Computed values

YNiB4 in I4/mmm, No. 139; DFT (r2SCAN); dω/dP of the highest-frequency phonon: 7.7 cm-1/GPa; γ_i of the highest-frequency mode: 1.33; lowest mode Grüneisen constant from 50 cm-1 upwards: 0.58; volumetric elastic modulus: 195 GPa